Computed values

WNbVCrC3 [Pm] by HSEsol (remark: doubtful: it includes the strain energy of another functional's geometry) => ΔE_mix vs. R3m WNbV2C3 and R3m WNbCr2C3 80.52 meV/atom